First-principles data

[PBEsol on HSE06 geometries] HZO (Pc), (Ga(Hf)–N(O)) defect complex, polar orthorhombic phase, Hf and Zr in alternate (001) planes, charge +1, spin 1/2, on the O site with 2 Hf and 1 Zr at a mean 2.11 Å, about C1 symmetry, nucleus: Hf with 7 O at 2.08 to 2.30 Å, 3.07 Å from the atom with the most spin (remark: the isotropic part lacks core polarization): ¹⁷⁷Hf isotropic hyperfine parameter a_iso = 24.9 MHz, ¹⁷⁷Hf dipolar HFC A_dip (A∥ = A_iso + 2A_dip) = 2.73 MHz
[r²SCAN on HSE06 geometries] ferroelectric orthorhombic hafnia, (F(O)–Y(Hf)) defect complex, charge +1, spin 1/2, on the O site with 3 Hf at a mean 2.10 Å, about C1 symmetry, nucleus: Hf with 7 O at 2.09 to 2.23 Å, 2.12 Å from the atom with the most spin (remark: the electron may be partly the host's own; the isotropic part lacks core polarization): ¹⁷⁷Hf isotropic hyperfine parameter a_iso = -17.9 MHz, ¹⁷⁷Hf dipolar HFC A_dip (A∥ = A_iso + 2A_dip) = -0.57 MHz